Crystal & Space group & System & Theory & Remark & Result \\
\hline
a free-standing (110) film of 6 cation layers cut from rutile (P42/mnm) TiO2 & - & 2×1 cell, bare, doped with 1 Al for Ti and 1 F for O per 38 Å² cell, dopants in the middle layers & r²SCAN+rVV10 & not checked against measurements & mean change on doping in the bond vectors of cation layer 1, counted from the surface, mean of both faces 0.01 Å; mean change on doping in the bond vectors of cation layer 2, counted from the surface, mean of both faces 0.02 Å; mean change on doping in the bond vectors of cation layer 3, counted from the surface, mean of both faces 0.11 Å \\
m-hafnium oxide & - & calcium dopant on a hafnium site next to a tungsten dopant on a hafnium site ($\mathrm{Ca_{Hf}}$–$\mathrm{W_{Hf}}$), q = -2, S = 1, approximate C1 symmetry & HSE06 & - & summed spin population Σρ(Ca) 0.00 electrons; summed spin population Σρ(Hf) 0.07 electrons; summed spin population Σρ(O) 0.43 electrons; summed spin population Σρ(W) 1.49 electrons \\
fluorinated m-HfO$_2$($\bar{1}$11), F areal density 18.3 × 10¹⁴ cm⁻² & - & reaction Hf* + 4 F* + 3 Htfac(g) → Hf vacancy + HfF(tfac)3(g) + 3 HF(g) (tfac = trifluoroacetylacetonate) at a top Hf atom (originally bonded to 6 F; already out on the surface, 6.3 Å from its lattice site), on a reconstructed surface, cell area 1.31 nm² & r²SCAN+rVV10 & this method missed its lab check on which materials etch; the surface has many rebuilt forms, and lower ones may exist; the surface is metastable, as it has a lower form & overall reaction energy per removed atom 2.12 eV \\
InGaZnO$_4$ (IGZO) & P2/m, monoclinic & lithium dopant on a zinc site next to a magnesium dopant on a zinc site ($\mathrm{Li_{Zn}}$–$\mathrm{Mg_{Zn}}$), Ga and Zn ordered in rows, charge 0, spin 1/2, about C1 symmetry, nucleus: Mg with 5 O at 1.97 to 2.17 Å, part of the defect, 4.1 Å from the atom with the most spin & PBEsol on HSE06 geometries & - & ²⁵Mg quadrupolar coupling constant C$_Q$ -2.64 MHz; integrated spin magnetization in the atom's Voronoi volume 0.000 electrons \\
ζ-niobium pentoxide & - & selenium dopant on an oxygen site ($\mathrm{Se_{O}}$), occupying 8f with 2 Nb neighbours at an average 1.94 Å & r2SCAN & - & Bader charge of the Se atom in charge state +6 2.15 e; Bader charge of the Se atom in charge state +5 1.63 e; Bader charge of the Se atom in charge state +4 1.25 e; Bader charge of the Se atom in charge state +2 0.21 e; Bader charge of the Se atom in charge state 0 -0.57 e \\
Si–N bond cleavage by aqueous H2PO4⁻ in the silicon nitride cluster model Si(OH)3-NHSi(OH)3 & - & 3 additional explicit H₂O, etchant at 1 mol L⁻¹, associative reaction path & r²SCAN-D4/SMD//B3LYP-D4 & this method missed its lab check; ωB97M-V's Si-N barriers are far below those from measured etch rates & largest free energy barrier at 25 °C measured from the reactants or any preceding minimum 56.5 kJ/mol; log₁₀(k$_{TST}$/s⁻¹) per bond (25 °C, [etchant] = 1 M) 2.9 \\
reactant complex of the gas-phase ligand exchange MoCp2Cl2 + Al(CH3)3 → Mo(CH3)Cp2Cl + Al(CH3)2Cl & - & multiplicity: singlet & ωB97M-V//ωB97X-D3(BJ) & not checked against measurements; spin-contaminated & H$_{rel}$ (298 K, separated reactants as zero) -89.7 kJ/mol \\
*Al(CH$_3$CH(CH$_2$)CH$_3$)3Cl + *RuCl(CO)$_3$ → *Al(CH$_3$CH(CH$_2$)CH$_3$)2Cl + *Ru(CH$_3$CH(CH$_2$)CH$_3$)Cl(CO)$_3$ over RuAl(110) (Al/Ru-terminated) & - & - & harmonic transition-state theory on r²SCAN+rVV10//rev-vdW-DF2 & the same calculation in rev-vdW-DF2 missed its lab check on barriers; a much lower path may exist; the slab's lower magnetic state isn't used & log10 k$_{fwd}$ (s⁻¹ per site, unit coverages) at 200 °C -10.3; log10 k$_{fwd}$ (s⁻¹ per site, unit coverages) at 300 °C -6.0; log10 k$_{fwd}$ (s⁻¹ per site, unit coverages) at 400 °C -3.0 \\
zinc-blende gallium arsenide & F$\bar{4}$3m, cubic & selenium dopant on an arsenic site ($\mathrm{Se_{As}}$), charge +1, atom: As with 4 Ga at 2.43 to 2.47 Å, 4.0 Å from the defect & HSE06 ΔSCF on r²SCAN geometries & such values missed their lab check; one k-point can split like atoms by about 0.3 eV & ΔE$_B$(As 3d) relative to the perfect crystal 0.28 eV \\
tetragonal ZrO$_2$:Y,Mo (P42/nmc, 6.25% Y and 3.12% Mo relative to all cations) & - & zero stress, one Zr$_{29}$Y$_2$MoO$_{64}$ special quasirandom structure (SQS) & r²SCAN+rVV10 & - & Z*(Y), mean 4.03 e; Z*(Zr), mean 5.46 e; Z*(Mo), mean 5.79 e; Z*(O), mean -2.69 e \\
zinc-blende indium phosphide & F$\bar{4}$3m, cubic & potassium dopant on an indium site ($\mathrm{K_{In}}$), q = -2, K relaxed off-site, no electron–phonon scattering, defect density 1e20 cm⁻³ & PBEsol (partly with r²SCAN force constants) + T-matrix and Boltzmann transport & the same calculation in r2SCAN missed its lab check on dopants that give free carriers & lattice thermal conductivity at 300 K with defect scattering from the mass difference only 31.9 W/(m·K) \\
amorphous oxide with a metal composition of In:Ga:Zn = 10:1:1 & - & O atom (bonded to 2 In and 1 Ga; 3.35 Å from the defect) at an O vacancy holding one H (charge +1; as H on metal; the missing O was bonded to 2 In and 1 Ga; nearest metals Ga at 2.0 Å, In at 2.3 Å, In at 2.7 Å, Zn at 3.7 Å and Ga at 3.8 Å) & HSE06 on r²SCAN geometries & such values missed their lab check; a learned potential made the glass & ¹⁷O quadrupolar coupling constant C_Q 5.05 MHz \\
anatase (titanium dioxide) & - & yttrium dopant on a titanium site next to a hydrogen interstitial defect ($\mathrm{Y_{Ti}}$–$\mathrm{H_{i}}$), charge +1, spin 1/2, about Cs symmetry, nucleus: Ti with 6 O at 1.83 to 2.13 Å, 2.13 Å from the atom with the most spin & PBEsol on HSE06 geometries & a lower, rearranged state exists & ⁴⁷Ti Fermi contact term a$_{iso}$ 2.33 MHz; dipolar hyperfine constant T for ⁴⁷Ti (A∥ = a$_{iso}$ + 2T) -0.09 MHz; e²qQ/h of ⁴⁷Ti 26.3 MHz; integrated spin magnetization in the atom's Voronoi volume -0.018 electrons \\
amorphous GaZnO_x (Ga/Zn = 1/1) & - & Ga atom (neighbours O at 1.75, 1.76 and 1.79 Å; nearest metal Ga at 2.95 Å; 2.86 Å from the defect) at an O vacancy (charge +2; the missing O was bonded to 2 Ga and 1 Zn; nearest metals Zn at 2.0 Å, Ga at 2.2 Å, Ga at 2.9 Å, Zn at 3.3 Å and Ga at 3.5 Å) & r2SCAN & such values missed their lab check; a learned potential made the glass & ⁷¹Ga NMR quadrupolar coupling parameter C_Q 61.0 MHz; asymmetry parameter η of the electric field gradient tensor 0.33 \\
aqueous Sn–N bond cleavage by H$_2$O$_2$ (O–O bond intact) in the SnF$_3$-NHSn(OH)$_3$ cluster model of an oxidized tin nitride surface & - & microsolvated by 3 extra waters, 1 mol/L etchant, metal binds the entering ligand first & LC-ωPBE-D3(BJ)/SMD//B3LYP-D4 & this method missed its lab check; includes the metal's uptake of water; the metal may hold too few waters; forms with a further bridge, which can be much lower, were left out & G$_{rel}$ of the reactant complex (RC) at 25 °C, with the infinitely separated reactants set to zero -159.5 kJ/mol; activation free energy from the separated reactants to the first transition state (Sn–O bond formation) at 25 °C -114.9 kJ/mol; free energy of intermediate 1 (bond not yet cleaved, new ligand other than water bound to the metal) at 25 °C with respect to the separated reactants -161.9 kJ/mol; Gibbs free energy of the second transition state (H transfer) relative to the separated reactants at 25 °C -147.9 kJ/mol; Gibbs free energy change at 25 °C from the separated reactants to the second intermediate, with the bond intact and a new non-water ligand on the metal center -157.5 kJ/mol; Gibbs free energy of TS3 (Sn-N bond cleavage) relative to the separated reactants at 25 °C -73.2 kJ/mol \\
amorphous In-Ga-Zn oxide (In:Ga:Zn = 2:3:1) & - & In atom (bonded to 6 O; 2.87 Å from the defect) at interstitial H (charge +1; as a hydroxyl; nearest metals Ga at 2.5 Å, In at 2.6 Å, Ga at 2.7 Å, In at 2.9 Å and Ga at 2.9 Å) & r2SCAN & such values missed their lab check, which had only other elements; a learned potential made the glass & quadrupole coupling constant C_Q of ¹¹⁵In 168 MHz; asymmetry parameter η of the electric field gradient tensor 0.42 \\